DFT results

Task: estimate the r2SCAN+rVV10 result for an S atom (bonded to C, and to Ti of the surface) of intact adsorbed COS on bare TiN(100) surface (0.86 nm⁻² coverage).
Answer: sulfur–carbon bond length 1.72 Å, S(adsorbate)-Ti(surface) bond distance 2.60 Å and z − z(top heavy atom of the adsorbate-free surface) 2.4 Å